Computed values

HfPd8 in I4/mmm | MACE-MPA-0 (machine-learned potential) (remark: without LO-TO splitting) | highest phonon wavenumber at q = 0 (without LO–TO splitting) 185 cm^-1
Cs2Se5 in C2/m | HSE06 (remark: without LO-TO splitting) | highest phonon wavenumber at q = 0 (without LO–TO splitting) 285 cm^-1
Tl2GeClBr3 in Immm | PBEsol (remark: without LO-TO splitting) | highest phonon wavenumber at q = 0 (without LO–TO splitting) 129 cm^-1
TiTa2Mo in Fm-3m | PBEsol (remark: without LO-TO splitting) | highest phonon wavenumber at q = 0 (without LO–TO splitting) 233 cm^-1